[HSE06] CdZn4SeTe4 in R3m, +2.4% biaxial strain in the (10-10) plane: softest optical mode frequency at q = 0 (negative if unstable) = 28.18 cm^-1
[GFN1-xTB (tight binding)] rhombohedral Al₃As₃Ga₂P₂ in R3m: softest optical mode frequency at q = 0 (negative if unstable) = 39.98 cm^-1
[r2SCAN] trigonal ordered In₀.₅Al₀.₅N in P3m1, uniaxial [1-100] strain of +0.8%: softest optical mode frequency at q = 0 (negative if unstable) = 151.4 cm^-1, orientation-averaged phonon thermal conductivity at 300 K = 87.65 W/(m·K), lattice thermal conductivity perpendicular to the c axis at 300 K = 95.74 W/(m·K), κ_L,c(300 K) = 71.47 W/(m·K), average κ_L at 300 K (isotopically pure) = 88.56 W/(m·K)
[Stillinger-Weber (force field)] Hg3Se2Te in C222: softest optical mode frequency at q = 0 (negative if unstable) = 48.50 cm^-1
[PBEsol] rhombohedral Nb₃Ta₂V in R-3m: softest optical mode frequency at q = 0 (negative if unstable) = 130.3 cm^-1
[HSE06+D3] monoclinic Br₂S₂Zr in C2/m, (001) in-plane biaxial strain of +2%, no out-of-plane cell relaxation: softest optical mode frequency at q = 0 (negative if unstable) = 54.48 cm^-1
[PBEsol] MoSi2-type PdTi₂, biaxially strained by -3% in the (100) plane: softest optical mode frequency at q = 0 (negative if unstable) = 162.0 cm^-1
[r2SCAN] orthorhombic BeCd₃SeTe₃ in Pmm2, same cell size and shape as Hg₃BeSeTe₃: softest optical mode frequency at q = 0 (negative if unstable) = 37.66 cm^-1